Computed values

1. Au interstitial in hydrogenated amorphous silicon nitride (a-SiN:H, 20 at.% H), q = +3, ensemble mean over amorphous models, lowest-energy site in each: DFT-r2SCAN (remark: the glass is a bond-switching model; the guest binds to a flaw of the glass in some cells) Au Bader charge 0.20 e, total magnetization 0.0 μ_B
2. Ni3Si (trinickel silicide) (space group Pm-3m), vacancy-mediated Au diffusion, substituting for Ni, as a complex with a vacant Ni site: DFT-r2SCAN net atomic charge of Au from Bader analysis, lowest-energy state -0.78 e, magnetic moment of the gold atom in the minimum-energy configuration 0 μ_B, defect-induced volume change upon relaxation, lowest-energy state 4.5 Å^3, shortest Au–Si interatomic distance in the most stable configuration 2.48 angstrom, shortest Au–Ni interatomic distance in the most stable configuration 2.49 angstrom